Simulation summary

crystal, symmetry, case, method, result
CBrN, R3m, -, LDA, conduction-band effective mass 1.15 m0
Co-Ru-Al compound Co2RuAl4, R3m, -, r2SCAN, formation energy per atom -0.12 eV atom⁻¹
titanium aluminum nitride TiAlN2, Pmma, -, HSE06, density of electronic states g(E) within roughly 0.4 eV on either side of the Fermi level 0.262 states/eV per atom
MgZr4InC2, P-6m2, -, WC, computed bandgap 0.00 eV
CaZrSeO6, P312, on the lattice of CaZrTeO6, r2SCAN, K0 81 GPa
SrMgGa4, P6/mmm, -, r2SCAN, volume 21.3 A^3/atom
C5H6N2O5, P-1, 2 GPa, r²SCAN+D3(BJ), harmonic average of the effective mass of holes over crystal directions 1.984 m0
CuKCs4O2S, P4/mmm, -, SevenNet-l3i5 (machine-learned potential), formation energy per atom -1.01 eV atom⁻¹